According to rev-vdW-DF2, Al(CH3)3* → Al(CH3)2* + CH3* on Al/Ni-terminated NiAl(110) with 22.4 Ni/nm² preadsorbed (surface cell area 0.94 nm²) (remark: this method missed its lab check on clean surfaces' barriers; the surface itself rearranges) has an apparent activation energy relative to the gas-phase reactant of -2.12 eV and a transition-state destabilisation relative to the clean surface, both energies referenced to the gas (positive = less stable) of -1.33 eV.

According to r2SCAN+rVV10//rev-vdW-DF2, the reaction Al(Cp)* → Al* + (Cp)* on Al-terminated θ-CuAl2(001) precovered with 10.9 Al per nm² (surface cell area 1.46 nm²) (remark: the same calculation in rev-vdW-DF2 missed its lab check on clean surfaces' barriers) has an apparent activation energy relative to the gas-phase reactant of -1.42 eV.